Formula & Space group & Method & Result \\
\hline
monoclinic KMg$_{3}$Pd(AsO$_{4}$)$_{3}$ & C2/c & r2SCAN & ΔE$_{hull}$ 0.0 meV atom⁻¹; E$_{coh}$ per atom 4.59 eV/atom; D$_{calc}$ 4.32 g/cm³ \\
triclinic Mn$_{2}$SnV$_{3}$(PO$_{4}$)$_{6}$ & P1 & r2SCAN+U & calculated minimum vertical gap between the valence and conduction bands 0.41 eV; calculated SOC-corrected band gap 0.41 eV \\
triclinic HgAsP & P1 & r2SCAN & m$_{h}$* at 15° from [110] 0.29 m₀; m$_{h}$* at 17° from [1$\bar{1}$0] 0.63 m₀; hole effective mass at 10° from the normal to the ab plane 0.79 m₀ \\
tetragonal dinickel boride & I4/mcm & r2SCAN & C11 449 GPa; C12 230 GPa; C13 186 GPa; C33 404 GPa; C44 97.4 GPa; C66 148 GPa \\
CaHCl3 & P21/c & HSE06 & calculated minimum vertical gap between the valence and conduction bands 7.19 eV; calculated SOC-corrected band gap 7.19 eV \\
TaV3Ga2C2 & P3m1 & r2SCAN & total magnetic moment per atom 0.03 μB per atom \\
TbTmCF2 & P3m1 & r2SCAN & V/N 14.3 Å^3/atom \\
rhombohedral TbBe$_{3}$P$_{3}$ & R$\bar{3}$ & r2SCAN shifted to the HSE06 gap & n(0) 3.30; high-frequency dielectric constant ε$_{∞}$ 10.9; n(589 nm) 4.31; birefringence Δn at long wavelengths 0.355; birefringence (λ = 589 nm) 0.742; optical absorption edge at 1 μm⁻¹ (direct transitions only) 1.68 eV \\
orthorhombic Pd$_{14}$AgSe & Amm2 & r2SCAN & total magnetic moment per atom 0.21 μB per atom \\
monoclinic magnesium molybdate & P2/c & r2SCAN & average Bader charge of Mg 1.78 e; average Bader charge of Mo 2.87 e; average Bader charge of O -1.16 e \\
tetragonal ThGeTe & I4/mmm & HSE06 & calculated SOC-corrected band gap 0.00 eV \\
RbNaNpCl6 & P-31c & r2SCAN+U & absolute value of the spin moment μ$_{S}$ at the Np site (SOC included) 2.73 Bohr magnetons; net spin magnetisation including spin-orbit coupling 2.87 μB per formula unit \\
Sc2MgIr5B2 & P4/mbm & r2SCAN & color coordinate L* 77; a* -2; colour coordinate b* 3; C*$_{ab}$ 4 \\
tetragonal LaCu$_{2}$SbAs & P4/nmm & r2SCAN & real part of the relative permittivity at 633 nm 7.3; imaginary dielectric function ε$_{2}$(633 nm) 21 \\
Ce2VZnAs2O2 & P-4m2 & r2SCAN & n(Zn 3d) per atom summed over filled states 10; barycentre of the filled part of the Zn 3d band referenced to the Fermi energy -8.14 eV; n(As 4s) per atom summed over filled states 1.6; barycentre of the filled part of the As 4s band referenced to the Fermi energy -11.70 eV; n(As 4p) per atom summed over filled states 4.1; barycentre of the filled part of the As 4p band referenced to the Fermi energy -3.47 eV \\
triclinic C$_{16}$H$_{15}$N$_{3}$O & P$\bar{1}$ & r2SCAN+rVV10 shifted to the HSE06 gap & optical absorption edge at 1 μm⁻¹ (direct transitions only) 3.54 eV; calculated blueshift of the absorption onset from the bandgap 0.05 eV; optical absorption edge at 10 μm⁻¹ (direct transitions only) 4.83 eV; coefficient of direct absorption for 589 nm light 0.00 per μm; maximum theoretical PV efficiency for a 0.5-micrometer-thick absorber (direct absorption only) 1.0 % \\